Calculated properties

Compound & Symmetry & Case & Theory & Result \\
\hline
Ag3VO4 & C2/c & - & HSEsol & computed band gap 2.12 eV \\
chalcopyrite beryllium silicon nitride & - & wavelength: 589 & HSE06 with independent particles & absorption coefficient at 589 nm on HSE06's bands 0 per μm; electronic permittivity by independent particles on HSE06's bands 4.02; Abbe number on HSE06's bands 59.9 \\